First-principles data

Formula & Space group & Case & Theory & Remark & Result \\
\hline
WMoS3Se & P3m1 & +3.6% uniaxial strain along [0001] & GFN1-xTB (tight binding) & doubtful: it relaxed to a cell whose proportions differ from the given one's by over 8% & strain energy per atom 5.003 meV per atom; uniaxial stress (tension positive) 2.241 GPa \\
WO3 & P-42_1m & -2.25% biaxial strain in the (100) plane & PET-OMat-S (machine-learned potential) & doubtful & strain energy per atom 16.77 meV per atom; average in-plane normal stress (+ tensile, − compressive) -8.685 GPa \\
Y3Sc2InN6 & C2/m & +3.6% uniaxial strain along [010], other dimensions held & DFT-r2SCAN & - & strain energy per atom 15.32 meV per atom; uniaxial stress (tension positive) 9.525 GPa \\
AlGaSb2O8 & P2 & -0.5% biaxial strain in the (001) plane & PET-OMat-S (machine-learned potential) & - & strain energy per atom 0.581 meV per atom; average in-plane normal stress (+ tensile, − compressive) -1.763 GPa \\
In4N2PSb & P3m1 & -3% biaxial strain in the (0001) plane, other dimensions held & DFT-HSE06 & doubtful & strain energy per atom 22.12 meV per atom \\
cubic BN & - & -1% uniaxial strain along [001] & DFT-r2SCAN & - & strain energy per atom 1.401 meV per atom; uniaxial stress (tension positive) -7.610 GPa \\
wurtzite InSb & P6_3mc & +4.5% shear strain between [0001] and [1-100] & PBEsol+D3(BJ) & - & strain energy per atom 3.288 meV per atom; shear stress 0.712 GPa \\
B2 NiMn & - & +3% uniaxial strain along [111] & MEAM (force field) & - & strain energy per atom 6.957 meV per atom; uniaxial stress (tension positive) 6.205 GPa \\
ScInSe2 & P63/mmc & +2% biaxial strain in the (0001) plane, other dimensions held & PET-OMat-S (machine-learned potential) & - & strain energy per atom 5.894 meV per atom; average in-plane normal stress (+ tensile, − compressive) 1.748 GPa \\
ordered Mg0.75Zn0.25O & P-6m2 & +1.5% biaxial strain in the (0001) plane, other dimensions held & PET-OMat-S (machine-learned potential) & - & strain energy per atom 4.536 meV per atom; average in-plane normal stress (+ tensile, − compressive) 4.025 GPa \\
Sc2ZrIn & P4/mmm & -2% biaxial strain in the (001) plane & mBEEF & doubtful & strain energy per atom 5.208 meV per atom \\
RbKLi2Se2 & P4mm & +3% biaxial strain in the (110) plane & PBEsol+D3(BJ) & - & strain energy per atom 8.327 meV per atom; average in-plane normal stress (+ tensile, − compressive) 1.768 GPa \\
K4InI3Br2 & C2/m & +1% uniaxial strain along [010] & DFT-r2SCAN & - & strain energy per atom 0.404 meV per atom; uniaxial stress (tension positive) 0.308 GPa \\
MgSe & P4_2/mnm & +2.25% shear strain between [001] and [110] & r2SCAN+rVV10 & - & strain energy per atom 0.606 meV per atom; shear stress 0.325 GPa \\
Cd3Hg3Se5Te & P3m1 & -0.5% biaxial strain in the (10-10) plane & PET-OMat-S (machine-learned potential) & - & strain energy per atom 0.272 meV per atom; average in-plane normal stress (+ tensile, − compressive) -0.296 GPa \\
FrLiHgS2 & I-4m2 & +0.75% shear strain between [110] and [001] & PET-MAD-S 1.6+D3(BJ) (machine-learned potential) & - & strain energy per atom 0.054 meV per atom; shear stress 0.110 GPa \\
ordered CaSe0.8Te0.2 & I4/m & -1% biaxial strain in the (001) plane & PET-OMAD-S+D3(BJ) (machine-learned potential) & - & strain energy per atom 2.292 meV per atom; average in-plane normal stress (+ tensile, − compressive) -1.493 GPa \\
CuAu-type CuInS2 & - & +1% biaxial strain in the (100) plane & BEEF-vdW & - & strain energy per atom 1.375 meV per atom; average in-plane normal stress (+ tensile, − compressive) 1.071 GPa \\
Cd6Te5Se & Cm & +1.5% biaxial strain in the (010) plane & MACE-MPA-0 (machine-learned potential) & - & strain energy per atom 2.721 meV per atom; average in-plane normal stress (+ tensile, − compressive) 0.823 GPa \\
wurtz-stannite Ag2CdSiS4 & - & +1.6% biaxial strain in the (010) plane & r2SCAN+D4 & - & strain energy per atom 2.459 meV per atom; average in-plane normal stress (+ tensile, − compressive) 1.145 GPa \\
LiZrPtIn & F-43m & -1% biaxial strain in the (001) plane & AM05 & - & strain energy per atom 1.977 meV per atom; average in-plane normal stress (+ tensile, − compressive) -1.826 GPa \\
Pb2SnSe2Te & P-3m1 & +4.5% biaxial strain in the (10-10) plane & r2SCAN+SOC & - & strain energy per atom 27.87 meV per atom; average in-plane normal stress (+ tensile, − compressive) 3.134 GPa \\
Sr4Ti3O10 & I4/mmm & -1% biaxial strain in the (001) plane & DFT-PBEsol & - & strain energy per atom 2.673 meV per atom; average in-plane normal stress (+ tensile, − compressive) -3.516 GPa \\
ordered Sn0.25Ge0.125Si0.625 & P-42m & +1.5% uniaxial strain along [110] & DFT-PBEsol & - & strain energy per atom 1.901 meV per atom; uniaxial stress (tension positive) 1.681 GPa \\